According to r2SCAN+rVV10, the reaction S (adatom) + Si (top layer) → S (top layer) + Si (adatom) (incorporation of an adatom) on clean strained Si(001)-(2×1), ε∥ = +3.0% (2.51 nm² supercell) (remark: a bare dimer is flat rather than buckled in some state; on this stretched face a flat dimer may be lower) has a mean length of the bonds between the sulfur adatom and neighbouring substrate atoms of 2.17 angstrom and a bond length averaged over the top-layer S atom's bonds to the host lattice of 2.36 angstrom.
According to r2SCAN+rVV10, a neutral S atom on Ge's site in 2×1 reconstruction of the clean Ge(001) surface (1.28 nm² supercell) has a mean bond distance from S in the top atomic layer to neighbouring host atoms of 2.43 angstrom, an average S–host bond length for S in the second atomic layer of 2.49 angstrom, a mean S–host bond distance at a third-layer site between the dimer rows of 2.42 angstrom, an average S bond length to host neighbours, layer 3 (under a dimer row) of 2.47 angstrom, a mean distance from sulfur in the sixth atomic layer to its bonded host neighbours of 2.53 angstrom and a mean S–host bond length at a layer-9 site of 2.53 angstrom.